Computed values

## H<sub>2</sub> interstitial in amorphous InGaZnO<sub>4</sub> with a low mass density of 5.24 g cm⁻³, void-adjacent site average, E<sub>F</sub> = E<sub>CBM</sub>, vs. H<sub>2</sub>(g)
HSE06 results
remark: a learned potential made the glass; not checked against measurements
E<sub>f</sub>(intact H<sub>2</sub>, q = 0): -0.03 eV

## Rh(211) with adsorbed CH<sub>3</sub>CH<sub>2</sub>CH<sub>2</sub>CH<sub>2</sub>
rev-vdW-DF2 results
remark: this method missed its lab check
formation energy ΔE<sub>f</sub> with respect to gaseous CH<sub>4</sub> and H<sub>2</sub>: 1.64 eV

## W(110) with adsorbed W(CO)
optB88-vdW//rev-vdW-DF2 results
remark: the same calculation in rev-vdW-DF2 missed its lab check
formation energy referenced to solid W and gas-phase CH<sub>4</sub>, H<sub>2</sub>O and H<sub>2</sub>: 1.82 eV

## Ru(0001) with adsorbed CH<sub>3</sub>CNHC
RPBE//rev-vdW-DF2 results
remark: the same calculation in rev-vdW-DF2 missed its lab check
E<sub>f</sub> [CH<sub>4</sub>(g)/NH<sub>3</sub>(g)/H<sub>2</sub>(g) reference]: 4.45 eV

## CH3NHCH2 adsorbed on Ir(111)
optB88-vdW//rev-vdW-DF2 results
remark: the same calculation in rev-vdW-DF2 missed its lab check
E<sub>f</sub> [CH<sub>4</sub>(g)/NH<sub>3</sub>(g)/H<sub>2</sub>(g) reference]: 0.57 eV

## CH<sub>2</sub>CH surface species on tetragonal MoSi<sub>2</sub>(110) with Mo and Si in the outermost layer
RPBE//rev-vdW-DF2 results
remark: the same calculation in rev-vdW-DF2 missed its lab check
formation energy ΔE<sub>f</sub> with respect to gaseous CH<sub>4</sub> and H<sub>2</sub>: 2.31 eV

## Mo(321) with adsorbed SiH<sub>3</sub>
RPBE//rev-vdW-DF2 results
remark: the same calculation in rev-vdW-DF2 missed its lab check
formation energy ΔE<sub>f</sub> with respect to gaseous SiH<sub>4</sub> and H<sub>2</sub>: -1.89 eV

## SiCl3 adsorbed on Si-terminated NiSi2(111)
optB88-vdW//rev-vdW-DF2 results
remark: the same calculation in rev-vdW-DF2 missed its lab check
E<sub>f</sub> [HCl(g)/SiH<sub>4</sub>(g)/H<sub>2</sub>(g) reference]: -3.48 eV